DFT results

According to a learned potential, harmonic, on a structure that the potential relaxed and DFT didn't, LaCdAl in C2/m has a MLIP-predicted lowest ω_opt(Γ) (< 0 if imaginary) of 54 cm⁻¹, a highest Γ-point phonon frequency without LO-TO splitting (machine-learning potential) of 320 cm⁻¹, a lowest cell-doubling zone-boundary phonon frequency (MLIP, imaginary modes shown as negative) of 44 cm⁻¹, a most negative phonon frequency (MLIP, 0 if no imaginary modes) of 0 cm⁻¹, a maximum phonon frequency (machine-learning potential) of 323 cm⁻¹ and a MLIP-predicted mean phonon wavenumber of 138 cm⁻¹.

According to a learned potential, harmonic, on a structure that the potential relaxed and DFT didn't, Na4Mn3Sb2O10 in P-1 has a MLIP-predicted lowest ω_opt(Γ) (< 0 if imaginary) of 54 cm⁻¹, a highest Γ-point phonon frequency without LO-TO splitting (machine-learning potential) of 656 cm⁻¹, a lowest cell-doubling zone-boundary phonon frequency (MLIP, imaginary modes shown as negative) of 31 cm⁻¹, a most negative phonon frequency (MLIP, 0 if no imaginary modes) of 0 cm⁻¹, a maximum phonon frequency (machine-learning potential) of 683 cm⁻¹ and a MLIP-predicted mean phonon wavenumber of 331 cm⁻¹.

According to a learned potential, harmonic, on a structure that the potential relaxed and DFT didn't, Gd₂GaSbO₇ in Imma has a MLIP-predicted lowest ω_opt(Γ) (< 0 if imaginary) of 43 cm⁻¹, a highest Γ-point phonon frequency without LO-TO splitting (machine-learning potential) of 796 cm⁻¹, a lowest cell-doubling zone-boundary phonon frequency (MLIP, imaginary modes shown as negative) of 47 cm⁻¹, a most negative phonon frequency (MLIP, 0 if no imaginary modes) of 0 cm⁻¹, a maximum phonon frequency (machine-learning potential) of 805 cm⁻¹ and a MLIP-predicted mean phonon wavenumber of 357 cm⁻¹.

At the a learned potential, harmonic, on a structure that the potential relaxed and DFT didn't level, ScTi₂N₃ in P3̄m1 (element: Ti) shows a MLIP-predicted lowest ω_opt(Γ) (< 0 if imaginary) of 210 cm⁻¹, a highest Γ-point phonon frequency without LO-TO splitting (machine-learning potential) of 621 cm⁻¹, a lowest cell-doubling zone-boundary phonon frequency (MLIP, imaginary modes shown as negative) of 131 cm⁻¹, a most negative phonon frequency (MLIP, 0 if no imaginary modes) of 0 cm⁻¹, a maximum phonon frequency (machine-learning potential) of 656 cm⁻¹ and a MLIP-predicted mean phonon wavenumber of 413 cm⁻¹.

According to a learned potential, harmonic, on a structure that the potential relaxed and DFT didn't, full-Heusler MgPd₂Sb has a MLIP-predicted lowest ω_opt(Γ) (< 0 if imaginary) of 88 cm⁻¹, a highest Γ-point phonon frequency without LO-TO splitting (machine-learning potential) of 235 cm⁻¹, a lowest cell-doubling zone-boundary phonon frequency (MLIP, imaginary modes shown as negative) of 40 cm⁻¹, a most negative phonon frequency (MLIP, 0 if no imaginary modes) of 0 cm⁻¹, a maximum phonon frequency (machine-learning potential) of 252 cm⁻¹ and a MLIP-predicted mean phonon wavenumber of 130 cm⁻¹.

At the a learned potential, harmonic, on a structure that the potential relaxed and DFT didn't level, K₃V₃O₈ in P3̄m1 shows a MLIP-predicted lowest ω_opt(Γ) (< 0 if imaginary) of 60 cm⁻¹, a highest Γ-point phonon frequency without LO-TO splitting (machine-learning potential) of 968 cm⁻¹, a lowest cell-doubling zone-boundary phonon frequency (MLIP, imaginary modes shown as negative) of -16 cm⁻¹, a most negative phonon frequency (MLIP, 0 if no imaginary modes) of -20 cm⁻¹ and a maximum phonon frequency (machine-learning potential) of 981 cm⁻¹.

According to a learned potential, harmonic, on a structure that the potential relaxed and DFT didn't, Ag₂MnGeSe₄ in I4̄ has a MLIP-predicted lowest ω_opt(Γ) (< 0 if imaginary) of 16 cm⁻¹, a highest Γ-point phonon frequency without LO-TO splitting (machine-learning potential) of 278 cm⁻¹, a lowest cell-doubling zone-boundary phonon frequency (MLIP, imaginary modes shown as negative) of 21 cm⁻¹, a most negative phonon frequency (MLIP, 0 if no imaginary modes) of 0 cm⁻¹, a maximum phonon frequency (machine-learning potential) of 294 cm⁻¹ and a MLIP-predicted mean phonon wavenumber of 141 cm⁻¹.

According to a learned potential, harmonic, on a structure that the potential relaxed and DFT didn't, CaY₂Pd₃Al₃ in Amm2 (element: Al) has a MLIP-predicted lowest ω_opt(Γ) (< 0 if imaginary) of 87 cm⁻¹, a highest Γ-point phonon frequency without LO-TO splitting (machine-learning potential) of 276 cm⁻¹, a lowest cell-doubling zone-boundary phonon frequency (MLIP, imaginary modes shown as negative) of 53 cm⁻¹, a most negative phonon frequency (MLIP, 0 if no imaginary modes) of 0 cm⁻¹, a maximum phonon frequency (machine-learning potential) of 281 cm⁻¹ and a MLIP-predicted mean phonon wavenumber of 158 cm⁻¹.

According to a learned potential, harmonic, on a structure that the potential relaxed and DFT didn't, YZr₂N₃ in P3̄m1 (element: N) has a MLIP-predicted lowest ω_opt(Γ) (< 0 if imaginary) of 154 cm⁻¹, a highest Γ-point phonon frequency without LO-TO splitting (machine-learning potential) of 522 cm⁻¹, a lowest cell-doubling zone-boundary phonon frequency (MLIP, imaginary modes shown as negative) of 95 cm⁻¹, a most negative phonon frequency (MLIP, 0 if no imaginary modes) of 0 cm⁻¹, a maximum phonon frequency (machine-learning potential) of 548 cm⁻¹ and a MLIP-predicted mean phonon wavenumber of 340 cm⁻¹.

According to a learned potential, harmonic, on a structure that the potential relaxed and DFT didn't, Ag₂InAlSe₄ in I4̄ has a MLIP-predicted lowest ω_opt(Γ) (< 0 if imaginary) of 25 cm⁻¹, a highest Γ-point phonon frequency without LO-TO splitting (machine-learning potential) of 362 cm⁻¹, a lowest cell-doubling zone-boundary phonon frequency (MLIP, imaginary modes shown as negative) of 24 cm⁻¹, a most negative phonon frequency (MLIP, 0 if no imaginary modes) of 0 cm⁻¹, a maximum phonon frequency (machine-learning potential) of 382 cm⁻¹ and a MLIP-predicted mean phonon wavenumber of 153 cm⁻¹.

At the a learned potential, harmonic, on a structure that the potential relaxed and DFT didn't level, Sr2GdCu2TaO8 in I4/mcm shows a MLIP-predicted lowest ω_opt(Γ) (< 0 if imaginary) of 55 cm⁻¹, a highest Γ-point phonon frequency without LO-TO splitting (machine-learning potential) of 903 cm⁻¹, a lowest cell-doubling zone-boundary phonon frequency (MLIP, imaginary modes shown as negative) of 34 cm⁻¹, a most negative phonon frequency (MLIP, 0 if no imaginary modes) of 0 cm⁻¹, a maximum phonon frequency (machine-learning potential) of 908 cm⁻¹ and a MLIP-predicted mean phonon wavenumber of 304 cm⁻¹.

At the a learned potential, harmonic, on a structure that the potential relaxed and DFT didn't level, CsNO3 in Pmmn shows a MLIP-predicted lowest ω_opt(Γ) (< 0 if imaginary) of 45 cm⁻¹, a highest Γ-point phonon frequency without LO-TO splitting (machine-learning potential) of 1434 cm⁻¹, a lowest cell-doubling zone-boundary phonon frequency (MLIP, imaginary modes shown as negative) of 29 cm⁻¹, a most negative phonon frequency (MLIP, 0 if no imaginary modes) of 0 cm⁻¹, a maximum phonon frequency (machine-learning potential) of 1479 cm⁻¹ and a MLIP-predicted mean phonon wavenumber of 472 cm⁻¹.

At the a learned potential, harmonic, on a structure that the potential relaxed and DFT didn't level, LaAgZnAs₂ in P3m1 shows a MLIP-predicted lowest ω_opt(Γ) (< 0 if imaginary) of 62 cm⁻¹, a highest Γ-point phonon frequency without LO-TO splitting (machine-learning potential) of 195 cm⁻¹, a lowest cell-doubling zone-boundary phonon frequency (MLIP, imaginary modes shown as negative) of 10 cm⁻¹, a most negative phonon frequency (MLIP, 0 if no imaginary modes) of 0 cm⁻¹, a maximum phonon frequency (machine-learning potential) of 219 cm⁻¹ and a MLIP-predicted mean phonon wavenumber of 129 cm⁻¹.

According to a learned potential, harmonic, on a structure that the potential relaxed and DFT didn't, V₅O₁₂ in P2₁/c has a MLIP-predicted lowest ω_opt(Γ) (< 0 if imaginary) of 39 cm⁻¹, a highest Γ-point phonon frequency without LO-TO splitting (machine-learning potential) of 1045 cm⁻¹, a lowest cell-doubling zone-boundary phonon frequency (MLIP, imaginary modes shown as negative) of 9 cm⁻¹, a most negative phonon frequency (MLIP, 0 if no imaginary modes) of 0 cm⁻¹, a maximum phonon frequency (machine-learning potential) of 1046 cm⁻¹ and a MLIP-predicted mean phonon wavenumber of 405 cm⁻¹.

According to a learned potential, harmonic, on a structure that the potential relaxed and DFT didn't, Gd₃CuO₆ in P1̄ has a MLIP-predicted lowest ω_opt(Γ) (< 0 if imaginary) of 76 cm⁻¹, a highest Γ-point phonon frequency without LO-TO splitting (machine-learning potential) of 616 cm⁻¹, a lowest cell-doubling zone-boundary phonon frequency (MLIP, imaginary modes shown as negative) of -33 cm⁻¹, a most negative phonon frequency (MLIP, 0 if no imaginary modes) of -33 cm⁻¹ and a maximum phonon frequency (machine-learning potential) of 636 cm⁻¹.

According to a learned potential, harmonic, on a structure that the potential relaxed and DFT didn't, hexagonal Ti₅Si₃ has a MLIP-predicted lowest ω_opt(Γ) (< 0 if imaginary) of 105 cm⁻¹, a highest Γ-point phonon frequency without LO-TO splitting (machine-learning potential) of 452 cm⁻¹, a lowest cell-doubling zone-boundary phonon frequency (MLIP, imaginary modes shown as negative) of 100 cm⁻¹, a most negative phonon frequency (MLIP, 0 if no imaginary modes) of 0 cm⁻¹, a maximum phonon frequency (machine-learning potential) of 452 cm⁻¹ and a MLIP-predicted mean phonon wavenumber of 268 cm⁻¹.